Simulation summary

r²SCAN+rVV10 run on Li2ZrGeTe4 (space group P2/m) finished: Zr 4d projected DOS at the Fermi level (states/eV per Zr atom) = 0.11, Ge 4s projected DOS at the Fermi level (states/eV per Ge atom) = 0.004, Ge 4p projected DOS at the Fermi level (states/eV per Ge atom) = 0.00, Te 5s projected DOS at the Fermi level (states/eV per Te atom) = 0.00, Te 5p projected DOS at the Fermi level (states/eV per Te atom) = 0.006
r2SCAN run on intermetallic Mg2PtZn6 (space group P-3m1) finished: density of states at the Fermi level = 0.32 per eV per atom
r²SCAN+rVV10 run on cesium gadolinium niobium chloride (CsGdNb6Cl18) (space group R3) finished: average net Bader charge per Cs atom = 0.88 e, average net Bader charge per Gd atom = 2.12 e, average net Bader charge per Nb atom = 1.39 e, average net Bader charge per Cl atom = -0.63 e
r2SCAN run on intermetallic Ba2CaPt2 (space group P4/mbm) finished: minimum calcium–platinum bond distance d_min = 3.15 angstrom, minimum barium–platinum bond distance d_min = 3.16 angstrom
r2SCAN run on Ti3V3Sn2 (space group Pmm2) finished: electron occupation of the 3d subshell per titanium atom = 3.0, EF-referenced center of mass of the occupied Ti 3d partial DOS = -1.43 eV, electron occupation of the 3d subshell per vanadium atom = 3.9, EF-referenced center of mass of the occupied V 3d partial DOS = -1.47 eV, electron occupation of the 5s subshell per tin atom = 1.3, EF-referenced center of mass of the occupied Sn 5s partial DOS = -8.48 eV
r²SCAN+rVV10 run on CdZnTeSe (space group R3m) finished: conduction-band density-of-states effective mass = 0.099 m_0, effective conduction band density of states (300 K) = 7.8e+17 cm^-3, energy separation between the two lowest conduction bands = 2.32 eV, effective hole mass = 0.55 m_0, hole density-of-states effective mass = 1.3 m_0, 300 K effective density of valence-band states NV = 3.7e+19 cm^-3
r²SCAN+rVV10 run on potassium gold neptunium selenide (KAuNpSe3) (space group Cmcm) finished: total magnetic moment per atom = 0.50 μB/atom
r2SCAN run on sodium barium tantalum oxide (NaBa3TaO6) (space group R-3c) finished: energy separation ΔE to the next valence band = 0.00 eV
r²SCAN+rVV10 shifted to the HSE06 gap run on thallium dysprosium indium chloride (TlDyIn2Cl6) (space group R3) (remark: 4f levels left out) finished: direct absorption edge (α = 1 μm⁻¹) = 3.88 eV, calculated E_onset − Eg = 0.12 eV, direct absorption edge (α = 10 μm⁻¹) = 4.00 eV, absorption coefficient at 589 nm from direct transitions = 0.00 per μm, ideal PCE at 0.5 μm absorber thickness (direct transitions only) = 0.1 %
r2SCAN run on aluminum chromium sulfide (AlCr2S4) (space group Fd-3m) finished: bulk modulus = 89 GPa
r2SCAN run on intermetallic Zr6TaIn5 (space group Cmmm) finished: average Bader volume of Zr = 18.0 Å3, average Bader volume of Ta = 24.6 Å3, average Bader volume of In = 25.7 Å3
r²SCAN+SOC run on silver manganese selenide (AgMn2Se4) (space group Fd-3m) finished: m_orb(Ag) for M ∥ a = 0.006 μB, m_orb(Mn) for M ∥ a = 0.017 μB, m_orb(Se) for M ∥ a = 0.012 μB
r2SCAN run on strontium zinc hydride (Sr2ZnH6) (space group P-3m1) finished: convex hull distance ΔE_hull = 60 meV atom⁻¹, cohesive energy per atom = 2.56 eV atom⁻¹, density ρ = 3.99 g/cc
r²SCAN+rVV10 run on La2Co2Si (space group R-3m) finished: minimum cobalt–silicon bond distance d_min = 2.34 angstrom, minimum lanthanum–cobalt bond distance d_min = 2.86 angstrom
r2SCAN run on intermetallic Y2Ga5 (space group C2/m) finished: interband part of Im ε(ω) at a photon energy of 0.5 eV = 31, interband part of Im ε(ω) at a photon energy of 0.75 eV = 19, interband part of Im ε(ω) at a photon energy of 1 eV = 20, interband part of Im ε(ω) at a photon energy of 1.25 eV = 26, interband part of Im ε(ω) at a photon energy of 1.5 eV = 26, interband part of Im ε(ω) at a photon energy of 2 eV = 22
r²SCAN+U run on Mn3SnO6 (space group Pc) finished: CBM effective mass = 1.60 m_0
r2SCAN run on intermetallic SrZnSn (space group P63/mmc) finished: average Bader volume of Sr = 21.1 Å3, average Bader volume of Zn = 23.4 Å3, average Bader volume of Sn = 40.2 Å3
r2SCAN run on intermetallic YScNi2Zn (space group Imm2) finished: E_form = -0.44 eV atom⁻¹
r2SCAN run on strontium calcium ruthenium oxide (Sr3Ca3Ru4O14) (space group P1) finished: volume dependence of the magnetic moment, ∂ln m/∂ln V = 0.07, bulk modulus under hydrostatic loading = 161 GPa
r²SCAN+rVV10 run on CsNaIrCl6 (space group P312) finished: E_form = -1.36 eV atom⁻¹
r²SCAN+U+rVV10 run on silver copper chloride (Ag2CuCl6) (space group P21/c) finished: magnetic moment at the Cu site = 0.59 μB
r2SCAN run on Nb5MnRu6 (space group Immm) finished: V/N = 15.5 Å3/atom
r²SCAN+U run on lead iron fluoride (Pb7Fe7F34) (space group P-1) finished: effective mass of electrons in the [01−1] direction = 48 m_0
r²SCAN+rVV10 run on calcium antimonide (CaSb3) (space group P-1) finished: C24 = -1.4 GPa, C25 = -1.7 GPa, C26 = 5.2 GPa, C34 = -1.3 GPa, C35 = 14.7 GPa, C36 = -3.3 GPa